MnS2, sheet, two layers, turned 180°, S over S | PBE+D3(BJ) | density of states N(E) averaged over approximately EF ± 0.2 eV: 0.326 states/eV per atom | spin polarisation near the Fermi level: -19.70 % | maximum atom-resolved spin moment: 2.655 μ_B | bilayer binding energy: 0.250 J/m2